Relaxed structures from a DFT study of F on N's site next to In on Ga's site in GaN (P63mc)

They can include metastable forms and reference structures, such as a clean host or a free molecule. Learned potentials proposed many of the starting structures, and made any amorphous part.

A periodic cell (FGa77InN77), relaxed in r2SCAN:
156
Lattice="11.1433 -2.7573 5.1844 -1.5919 -8.2718 10.3687 6.3676 -5.5145 -10.3687" pbc="T T T"
N 7.956 -6.434 -8.408
Ga 6.361 -7.358 -7.78
N 4.762 -4.609 -5.858
N 6.363 -7.363 -5.828
N 9.558 -7.36 -5.829
N 12.736 -7.351 -5.821
Ga 6.363 -9.204 -5.187
Ga 7.959 -6.461 -5.223
Ga 4.771 -6.438 -5.199
Ga 11.147 -6.43 -5.193
N 6.297 -3.651 -3.346
N 6.369 -9.187 -3.238
N 9.553 -9.201 -3.243
N 12.731 -9.192 -3.221
N 15.916 -9.198 -3.229
N 4.768 -6.429 -3.248
N 7.962 -6.443 -3.243
N 11.155 -6.433 -3.249
N 3.173 -3.67 -3.234
Ga 7.933 -4.562 -2.955
Ga 4.781 -10.105 -2.588
Ga 7.959 -10.103 -2.59
Ga 11.143 -10.115 -2.582
Ga 14.323 -10.121 -2.594
Ga 6.35 -7.353 -2.595
Ga 9.583 -7.368 -2.598
Ga 12.741 -7.354 -2.59
Ga 15.909 -7.357 -2.616
Ga 4.763 -4.594 -2.625
F 7.719 -3.718 -1.236
N 9.68 -7.436 -0.683
N 6.326 -7.346 -0.666
N 4.769 -4.584 -0.659
N 6.364 -12.862 -0.632
N 4.781 -10.101 -0.636
N 7.958 -10.093 -0.639
N 11.164 -10.139 -0.635
N 14.332 -10.126 -0.642
N 12.774 -7.366 -0.641
N 3.175 -7.342 -0.642
N 11.188 -4.613 -0.647
N 3.168 -1.829 -0.636
Ga 11.155 -11.963 -0.001
Ga 14.33 -11.96 0.001
Ga 4.776 -11.936 0.003
Ga 7.945 -11.921 0.002
Ga 3.188 -9.182 -0.007
Ga 6.376 -9.158 -0.005
Ga 9.573 -9.209 0.001
Ga 12.743 -9.203 -0.003
Ga 11.185 -6.459 -0.004
Ga 4.772 -6.435 0
Ga 14.337 -6.432 -0.006
In 8.056 -6.16 -0.014
Ga 3.158 -3.668 -0.005
Ga 1.579 -0.912 0.006
Ga 9.572 -3.785 0.069
Ga 6.204 -3.547 0.054
N 3.18 -9.183 1.945
N 6.367 -9.181 1.947
N 3.187 -3.679 1.949
N 9.542 -14.698 1.96
N 11.149 -11.951 1.951
N 4.774 -11.944 1.957
N 7.956 -11.939 1.958
N 14.331 -11.947 1.955
N 9.559 -9.194 1.957
N 12.735 -9.192 1.952
N 1.587 -6.434 1.954
N 4.776 -6.431 1.955
N 11.143 -6.436 1.957
N 6.371 -3.666 1.963
N 9.566 -3.666 2.022
N 7.959 -6.452 2.143
Ga 6.368 -12.864 2.586
Ga 9.555 -12.858 2.583
Ga 12.74 -12.865 2.591
Ga 4.777 -10.094 2.571
Ga 7.959 -10.092 2.584
Ga 11.145 -10.113 2.593
Ga 14.325 -10.108 2.59
Ga 6.36 -7.359 2.63
Ga 9.563 -7.367 2.631
Ga 12.731 -7.355 2.59
Ga 3.181 -7.348 2.592
Ga 1.591 -4.599 2.595
Ga 4.772 -4.604 2.604
Ga 7.97 -4.598 2.64
Ga 11.155 -4.605 2.615
Ga 3.183 -1.84 2.589
Ga 6.368 -1.816 2.605
N 9.568 -12.868 4.528
N 12.741 -12.863 4.542
N 1.607 -10.109 4.543
N 4.775 -10.087 4.519
N 7.96 -10.095 4.536
N 11.14 -10.112 4.549
N 12.73 -7.354 4.545
N 3.181 -7.344 4.546
N 1.593 -4.596 4.544
N 4.78 -4.598 4.549
N 14.328 -15.616 4.563
N 6.369 -12.866 4.552
N 6.352 -7.365 4.585
N 9.565 -7.364 4.585
N 7.952 -4.583 4.585
N 11.142 -4.6 4.564
Ga 4.734 -11.926 5.093
Ga 7.993 -11.931 5.129
Ga 12.735 -14.698 5.185
Ga 11.153 -11.947 5.184
Ga 3.187 -9.18 5.182
Ga 6.366 -9.2 5.202
Ga 9.552 -9.197 5.205
Ga 12.729 -9.192 5.186
Ga 1.59 -6.431 5.189
Ga 4.772 -6.436 5.201
Ga 7.957 -6.44 5.183
Ga 11.143 -6.437 5.203
Ga 3.185 -3.685 5.183
Ga 6.363 -3.671 5.201
Ga 9.55 -3.672 5.191
N 12.731 -14.7 7.131
N 7.991 -11.948 7.081
N 11.147 -11.949 7.136
N 3.175 -9.18 7.136
N 1.586 -6.428 7.14
N 7.957 -6.445 7.143
N 6.366 -9.218 7.16
N 9.542 -9.208 7.158
N 4.775 -6.439 7.15
N 11.143 -6.44 7.151
Ga 9.561 -12.877 7.771
Ga 12.739 -12.865 7.774
Ga 1.588 -10.104 7.776
Ga 4.756 -10.11 7.779
Ga 7.957 -10.137 7.812
Ga 11.143 -10.114 7.785
Ga 6.368 -7.367 7.781
Ga 9.546 -7.364 7.783
Ga -0.001 -7.35 7.782
Ga 3.176 -7.344 7.781
N 11.148 -10.112 9.737
N 4.703 -10.026 9.747
N 6.377 -7.377 9.734
N 9.55 -7.372 9.735
N 3.164 -7.316 9.732
N 7.968 -10.175 9.772
Ga 11.162 -11.947 10.372
Ga 6.372 -9.213 10.374
Ga 9.545 -9.214 10.381
Ga 3.134 -9.131 10.38
N 11.142 -11.946 12.326
N 6.37 -9.192 12.329
N 9.554 -9.185 12.333
Ga 7.966 -10.098 12.979
